Crystal  System  Theory  Remark  Shortest bond from adsorbate Zn to surface O [Å]  Shortest bond from adsorbate H to surface Ir [Å]  Maximum change in Zn–C bond length upon adsorption [Å]  Maximum change in C–H bond length upon adsorption [Å]  Largest C-C bond length change upon adsorption [Å]
ZnEt2 adsorbed on clean IrO$_2$(110)  coverage 0.83 × 10¹⁴ cm⁻², molecular state  r2SCAN+rVV10  the thin slab distorts; at best metastable, as a reacted form is lower in r2SCAN+rVV10  2.08  1.82  0.071  0.066  -0.014